| Compound | Space group | System | Method | Remark | Result |
|---|---|---|---|---|---|
| Ga₂LaZn | R3̄m, No. 166 | - | AM05 | - | density of states within about 0.2 eV of the Fermi level 0.374 states/eV per atom; mean Fermi velocity 5.758 10⁵ m/s |
| GeWZr | P6̄2m, No. 189 | - | r²SCAN | - | formation energy -0.38 eV/atom |
| In4GaP2Sb3 | R3m | +2.4% biaxial strain in the (0001) plane | r²SCAN | without LO-TO splitting | highest zone-center phonon 304 cm-1 |
| Cl₄ORbV | C2, No. 5 | - | PET-OMat-S (machine-learned potential) | doubtful: it relaxed to a cell whose proportions differ from the given one's by over 8% | shear modulus (Hill average) 2.81 GPa; Young's modulus (Hill average) 7.01 GPa; highest zone-centre vibration of the computed cell 1000 cm⁻¹; Poisson's ratio (Hill average) 0.246; longitudinal speed of sound in a polycrystal 1.888 km/s; transverse speed of sound in a polycrystal 1.095 km/s |
| HgTa2O6 | Imm2 | - | HSE06 | - | density 9.336 g/cm³; mean distance to the nearest neighbour 1.981 Å; lattice constant a 5.617 Å; lattice constant b 7.719 Å; lattice constant c 5.402 Å; mean distance from the Hg site to its 5 nearest neighbours 2.358 Å |
| AlCo₄Ti | F4̄3m, No. 216 | - | PBEsol | - | formation energy -0.33 eV/atom |
| AlGaP2O8 | C2 | - | r²SCAN0+SOC | - | calculated band gap 8.13 eV |
| BeCdP₄Si₂ | I4̄, No. 82 | - | TASK | - | hole mass (harmonic mean over directions) 0.331 m_e |
| Ga₂Se₅ | C2/m, No. 12 | - | MACE-MPA-0+D3(BJ) (machine-learned potential) | - | volume 25.2 Å³/atom |
| LaOsH6 | R-3m | - | LDA | - | magnetic moment 0.00 μB/atom |
| SnTi₂Zn | I4/mmm, No. 139 | - | PBEsol | without LO-TO splitting | highest zone-center phonon 264 cm-1 |
| AuIrMoV | Pmmm, No. 47 | - | PET-OMat-S (machine-learned potential) | - | volume 15.0 Å³/atom |